We ran r²SCAN on r²SCAN+rVV10 geometries on one NO molecule in amorphous phase of SiO$_2$ (remark: not checked against measurements; a learned potential made the glass; the search can miss sites where the gas takes an electron or reacts) and found that its barrier to permeation (highest point of the easiest path through the glass, relative to the free gas, median over 5 cells) is 0.78 eV and its barrier to diffusion (highest point of the easiest path through the glass, relative to the lowest site, median over 5 cells) is 0.90 eV. We ran r²SCAN+rVV10 on one Cl2 molecule in porous organosilicate glass (SiCOH) with two methyl groups to three Si (modelled as Si27C18O45H54) (at one cell's bottleneck, centred 2.77 Å from the nearest atom of the undisturbed glass, closest contact Cl to H 2.62 Å) (remark: not checked against measurements; the glass is a bond-switching model; for the intact gas, which may also react with the glass; a lower path may be missing; the top is approximate, as no saddle converged) and found that its barrier to permeation (highest point of the easiest path through the glass, relative to the free gas) is -0.24 eV, its barrier to diffusion (highest point of the easiest path through the glass, relative to the lowest site) is 0.21 eV and its zero-point correction to the barrier to permeation is 0.01 eV. We ran r²SCAN on r²SCAN+rVV10 geometries on one Ar atom in B/P co-doped amorphous silica (3 B and 2 P per 14 Si, Si$_{28}$B$_6$P$_4$O$_{75}$ supercell) (in the ring of 5 Si, 1 B, 1 P and 7 O atoms forming one cell's bottleneck, centered 2.04 Å from the closest atom of the undeformed glass, with a closest contact of 2.60 Å between Ar and O) (remark: not checked against measurements; the glass is a bond-switching model) and found that its barrier to permeation (highest point of the easiest path through the glass, relative to the free gas) is 1.22 eV and its barrier to diffusion (highest point of the easiest path through the glass, relative to the lowest site) is 1.19 eV. We ran r²SCAN+rVV10 on one NH3 molecule in non-crystalline SiC hydrogenated to 42 at.% H (cell formula Si$_{40}$C$_{44}$H$_{60}$) (remark: not checked against measurements; the glass is a bond-switching model; in some cells a lower path may be missing) and found that its barrier to permeation (highest point of the easiest path through the glass, relative to the free gas, median over 5 cells) is 1.23 eV, its barrier to permeation with zero-point energy (highest point of the easiest path through the glass, relative to the free gas, median over 5 cells) is 1.38 eV, its barrier to diffusion (highest point of the easiest path through the glass, relative to the lowest site, median over 5 cells) is 1.74 eV and its barrier to diffusion with zero-point energy (highest point of the easiest path through the glass, relative to the lowest site, median over 5 cells) is 1.85 eV. When one CH4 molecule in a-SiOC (9 at.% C, H-free, Si$_{42}$C$_{10}$O$_{64}$ supercell) (at one supercell's bottleneck, ringed by 7 Si and 7 O atoms and centred 2.31 Å from the nearest atom of the empty host, with a closest H–O contact of 2.12 Å) is calculated with r²SCAN on r²SCAN+rVV10 geometries (remark: not checked against measurements; the glass is a bond-switching model), the barrier to permeation (highest point of the easiest path through the glass, relative to the free gas) is 1.67 eV and the barrier to diffusion (highest point of the easiest path through the glass, relative to the lowest site) is 1.78 eV. When one Ar atom in glassy phosphosilicate network of composition Si$_{32}$P$_4$O$_{74}$ with 0.125 P atoms per Si is calculated with PBE0-D3(BJ) on r²SCAN+rVV10 geometries (remark: not checked against measurements; the glass is a bond-switching model), the barrier to permeation (highest point of the easiest path through the glass, relative to the free gas, median over 5 cells) is 1.08 eV and the barrier to diffusion (highest point of the easiest path through the glass, relative to the lowest site, median over 5 cells) is 1.31 eV. We ran rev-vdW-DF2 on r²SCAN+rVV10 geometries on one HF molecule in hydrogenated amorphous silicon carbonitride (SiCN:H) with 39% H (modelled as Si36N22C28H54) (remark: not checked against measurements; the glass is a bond-switching model; for the intact gas, which may also react with the glass; in some cells a lower path may be missing, or the barrier is only a lower bound for its path, or the top is approximate, as no saddle converged, or what the saddle joins is unconfirmed) and found that its barrier to permeation (highest point of the easiest path through the glass, relative to the free gas, median over 5 cells) is -0.10 eV and its barrier to diffusion (highest point of the easiest path through the glass, relative to the lowest site, median over 5 cells) is 0.63 eV. We ran r²SCAN on r²SCAN+rVV10 geometries on one triplet O2 molecule in hydrogen-containing amorphous carbon (36 at.% H, cell formula C$_{96}$H$_{54}$) (one simulation cell's bottleneck, ring of 23 C atoms, centered 1.54 Å from the closest atom of the pristine glass, closest contact O···H = 2.02 Å) (remark: not checked against measurements; the glass is a bond-switching model; the search can miss sites where the gas takes an electron or reacts; the top is approximate, as no saddle converged) and found that its barrier to permeation (highest point of the easiest path through the glass, relative to the free gas) is 1.55 eV and its barrier to diffusion (highest point of the easiest path through the glass, relative to the lowest site) is 1.29 eV. When one H2O molecule in amorphous phase of Al$_2$O$_3$ is calculated with r²SCAN on r²SCAN+rVV10 geometries (remark: not checked against measurements; a learned potential made the glass; for the intact gas, which may also react with the glass; may be too low, as a cell with no path isn't counted; in some cells the gas reacts beyond the saddle, or a lower path may be missing), the barrier to permeation (highest point of the easiest path through the glass, relative to the free gas, median from one cell) is 2.24 eV and the barrier to diffusion (highest point of the easiest path through the glass, relative to the lowest site, median from one cell) is 3.21 eV. When one CH4 molecule in amorphous SiBCN containing 8 atomic percent hydrogen (modeled as Si$_{28}$B$_{24}$N$_{54}$C$_8$H$_{10}$) (at the bottleneck of a single glass model, ring made of 4 Si, 3 B and 7 N, centered 1.54 Å from the nearest atom of the undeformed glass, closest gas–glass pair H–B at 1.56 Å) is calculated with PBE0-D3(BJ) on r²SCAN+rVV10 geometries (remark: not checked against measurements; the glass is a bond-switching model; for the intact gas, which may also react with the glass), the barrier to permeation (highest point of the easiest path through the glass, relative to the free gas) is 4.65 eV. When one He atom in hydrogenated amorphous silicon nitride (a-SiN:H, 20 at.% H, Si$_{44}$N$_{62}$H$_{26}$ supercell) (bottleneck of one cell, ring atoms: 6 Si and 6 N, center to nearest atom of unperturbed glass: 1.65 Å, shortest contact: 1.76 Å for He–H) is calculated with rev-vdW-DF2 on r²SCAN+rVV10 geometries (remark: not checked against measurements; the glass is a bond-switching model), the barrier to permeation (highest point of the easiest path through the glass, relative to the free gas) is 1.05 eV and the barrier to diffusion (highest point of the easiest path through the glass, relative to the lowest site) is 0.98 eV. We ran rev-vdW-DF2 on r²SCAN+rVV10 geometries on one Kr atom in organosilicate glass (SiCOH) with 25% of its bridges as Si-CH$_2$-Si (Si$_{32}$C$_{16}$O$_{48}$H$_{32}$ model) (at the bottleneck of one simulation cell, in a ring of 8 Si, 2 C and 6 O atoms, centered 1.7 Å from the nearest atom of the unperturbed glass, shortest contact Kr–H 2.77 Å) (remark: not checked against measurements; the glass is a bond-switching model) and found that its barrier to permeation (highest point of the easiest path through the glass, relative to the free gas) is 1.07 eV and its barrier to diffusion (highest point of the easiest path through the glass, relative to the lowest site) is 1.29 eV. When one H2 molecule in amorphous phase of GeS$_2$ (at one supercell's bottleneck, with a closest H–S contact of 2.48 Å and its centre 2.47 Å from the nearest atom of the empty host) is calculated with PBE0-D3(BJ) on r²SCAN+rVV10 geometries (remark: not checked against measurements; a learned potential made the glass), the barrier to permeation (highest point of the easiest path through the glass, relative to the free gas) is 0.16 eV and the barrier to diffusion (highest point of the easiest path through the glass, relative to the lowest site) is 0.31 eV. We ran rev-vdW-DF2 on r²SCAN+rVV10 geometries on one CO2 molecule in amorphous SiOCN containing 11 atomic percent hydrogen (modeled as Si$_{40}$O$_{40}$N$_{18}$C$_{10}$H$_{14}$) (remark: not checked against measurements; the glass is a bond-switching model; for the intact gas, which may also react with the glass) and found that its barrier to permeation (highest point of the easiest path through the glass, relative to the free gas, median over 5 cells) is 0.76 eV and its barrier to diffusion (highest point of the easiest path through the glass, relative to the lowest site, median over 5 cells) is 1.26 eV. When one Xe atom in amorphous SiCN:H dielectric whose H atomic fraction is 21% (represented by Si$_{46}$N$_{32}$C$_{26}$H$_{28}$) (at one supercell's bottleneck, with a closest Xe–H contact of 2.54 Å and its centre 2.21 Å from the nearest atom of the empty host) is calculated with PBE0-D3(BJ) on r²SCAN+rVV10 geometries (remark: not checked against measurements; the glass is a bond-switching model; bonds of the glass change; the gas only turns or shifts at the saddle), the barrier to permeation (highest point of the easiest path through the glass, relative to the free gas) is 4.20 eV. When one Kr atom in amorphous SiO$_2$ with one OH group per six Si atoms (Si$_{36}$O$_{75}$H$_6$ model) (at one supercell's bottleneck, with a closest Kr–H contact of 2.74 Å and its centre 0.87 Å from the nearest atom of the empty host) is calculated with PBE0-D3(BJ) on r²SCAN+rVV10 geometries (remark: not checked against measurements; the glass is a bond-switching model), the barrier to permeation (highest point of the easiest path through the glass, relative to the free gas) is 1.05 eV and the barrier to diffusion (highest point of the easiest path through the glass, relative to the lowest site) is 1.22 eV. When one Ar atom in amorphous phase of Si$_4$O$_5$N$_2$ (closest guest–host pair Ar···O at 2.45 Å, in one cell's bottleneck, bounded by a ring of 8 Si, 4 N and 4 O and centred 1.83 Å from the nearest atom of the glass without the guest) is calculated with r²SCAN+rVV10 (remark: not checked against measurements; a learned potential made the glass), the barrier to permeation (highest point of the easiest path through the glass, relative to the free gas) is 2.98 eV, the barrier to diffusion (highest point of the easiest path through the glass, relative to the lowest site) is 3.01 eV and the zero-point correction to the barrier to permeation is 0.03 eV. When one He atom in amorphous Si3N4 (at one cell's bottleneck, in a ring of 5 Si and 5 N atoms, centred 1.91 Å from the nearest atom of the undisturbed glass, closest contact He to N 2.10 Å) is calculated with PBE0-D3(BJ) on r²SCAN+rVV10 geometries (remark: not checked against measurements; a learned potential made the glass), the barrier to permeation (highest point of the easiest path through the glass, relative to the free gas) is 1.43 eV and the barrier to diffusion (highest point of the easiest path through the glass, relative to the lowest site) is 1.37 eV. When one He atom in amorphous phase of Al$_3$O$_3$N (migration bottleneck of one amorphous cell, 4 Al, 1 N and 3 O in the ring, nearest atom of the unperturbed glass 1.7 Å from the centre, shortest contact He···Al = 1.87 Å) is calculated with PBE0-D3(BJ) on r²SCAN+rVV10 geometries (remark: not checked against measurements; a learned potential made the glass), the barrier to permeation (highest point of the easiest path through the glass, relative to the free gas) is 1.83 eV and the barrier to diffusion (highest point of the easiest path through the glass, relative to the lowest site) is 1.51 eV. We ran r²SCAN on r²SCAN+rVV10 geometries on one He atom in amorphous HfAl2O5 (at one cell's bottleneck, in a ring of 4 Al, 2 Hf and 6 O atoms, centred 1.83 Å from the nearest atom of the undisturbed glass, closest contact He to O 2.07 Å) (remark: not checked against measurements; a learned potential made the glass) and found that its barrier to permeation (highest point of the easiest path through the glass, relative to the free gas) is 1.27 eV and its barrier to diffusion (highest point of the easiest path through the glass, relative to the lowest site) is 1.07 eV.